First-principles data

r2SCAN gives YRhF6 (yttrium rhodium fluoride) (R-3, no. 148) an enthalpy of formation of -3.09 eV atom⁻¹.